Simulation summary

## ordered Ga<sub>0.6</sub>Al<sub>0.4</sub>P<sub>0.4</sub>Sb<sub>0.6</sub> (space group R3m)
r2SCAN results
lattice constant a: 4.156 Å
lattice constant c: 51.02 Å